Simulation summary

compound	space group	functional	remark	highest phonon wavenumber at q = 0 (without LO–TO splitting) [cm-1]
tetragonal RhTa	P4/nmm	vdW-DF3-opt1	without LO-TO splitting	199